First-principles data

bixbyite indium(III) oxide [Ia-3], pair made of O-site N and In-site Ti (NO–TiIn), charge +1, spin 1/2, on the In site with 6 O at a mean 2.19 Å, about C1 symmetry, nucleus: In with 6 O at 2.11 to 2.27 Å, 4.18 Å from the atom with the most spin | hybrid DFT (HSE06) (remark: this charge is never the stable one) | ¹¹⁵In nuclear quadrupole coupling constant: 139 MHz | EFG asymmetry parameter η: 0.87 | integrated spin magnetization in the atom's Voronoi volume: 0.000 electrons | PAW-sphere s spin population of the atom: -0.001 electrons | d contribution to the site's PAW-sphere spin magnetisation: 0.001 electrons